Calculated properties

- Ta2NbC3 (C2/m): PBEsol density of states within about 0.4 eV of the Fermi energy 0.317 states/eV per atom
- BaMo<sub>6</sub>S<sub>8</sub> (R-3, #148), Bi<sub>Mo</sub> defect, 8.33% Bi: r²SCAN density of states within about 0.4 eV of the Fermi energy 0.314 states/eV per atom
- Sn3Ge5 (Amm2), neutral Ge vacancy (site 3 of 4), 32-atom cell: PBE density of states within about 0.4 eV of the Fermi energy 0.277 states/eV per atom
- MgY<sub>2</sub>NiCu (Cmmm, #65): r²SCAN density of states within about 0.4 eV of the Fermi energy 0.739 states/eV per atom